DFT results

With PBEsol, we obtain for the band of the bend of OH bonded to Si (mixed with the symmetric Si-O stretch of OH bonded to Si; the 3rd highest in wavenumber of 3 such; one mode per cell) at the reacting site after the step Si-O-H* + HfCl4 → Si-O-HfCl3* + HCl (earlier: SiCl4 binds at O-H and loses Cl as HCl, then H2O replaces the grafted group's Cl with OH, releasing HCl (three times)) on (101) surface of α-cristobalite SiO2 with 4.9 Q³ silanols/nm² (cell area 1.6 nm²) (remark: not checked against measurements; the product may have lower forms) an absolute IR intensity A per cell (E-field perpendicular to the surface) of 2.6 km/mol.
Calculations on the band of the skeletal bend at N bonded to two C and Si (mixed with the skeletal bend at SiH2 bonded to N and O; N-Si stretch of SiH2 bonded to N and O; the 2nd highest in wavenumber of 3 such; one mode per cell) at the reacting site before the step O-SiH2(NEt2)* + H2O → O-SiH2(OH)* + HNEt2 (earlier: SiH2(NEt2)2 binds at O-H and loses NEt2 as HNEt2) on amorphous InGaZnO4 surface with 6.9 OH groups per nm² (cell area 1.2 nm²) with PBEsol (remark: not checked against measurements; one small patch, and a learned potential made the glass) yield an absolute IR intensity A per cell (E-field perpendicular to the surface) of 0.1 km/mol.
Calculations on the band of the symmetric N-H stretch of weakly hydrogen-bonded NH2 bonded to Hf and Si (one mode per cell) at the reacting site before the step N-HfCl2(NH2)* + NH3 → N-HfCl(NH2)2* + HCl (earlier: HfCl4 binds at N-H and loses Cl as HCl, then NH3 replaces the grafted group's Cl with NH2, releasing HCl) on β-Si3N4(0001) with 6.0 NH2 and 6.0 NH per nm² (1.5 nm² cell) with rev-vdW-DF2 (remark: not checked against measurements) yield an absolute IR intensity A per cell (E-field perpendicular to the surface) of 0.7 km/mol.
Calculations on the band of the Si-H stretch of SiH bonded to three Si (one mode per cell) at the reacting site after the step H2O(g) → OH* + H* (at the two atoms of one dimer (bare Si and bare Si)) on bare silicon (001) surface with a 2×1 reconstruction (cell area 2.4 nm²) with r2SCAN+rVV10 (remark: not checked against measurements; the product may have lower forms) yield an absolute IR intensity A per cell (E-field perpendicular to the surface) of 16 km/mol.
With rev-vdW-DF2, we obtain for the band of the O-H stretch of hydrogen-bonded OH bonded to two Hf (one mode per cell) at the reacting site before the step O-H* + RuCp2 → O-Ru(C5H5)* + CpH on hydroxylated (-111)-oriented monoclinic HfO2 surface with 2.3 × 10¹⁴ terminal and 2.3 × 10¹⁴ bridging OH per cm² (cell area 1.3 nm²) (remark: not checked against measurements) an absolute IR intensity A per cell (E-field perpendicular to the surface) of 35 km/mol.